Computed values

Q: What does r²SCAN+D3(BJ) give for triclinic NiPdF10 (P-1) (remark: doubtful: it includes the strain energy of another functional's geometry)?
A: The mixing energy relative to PdF5 and NiF5 in the C2/c structure is -9.691 meV/atom.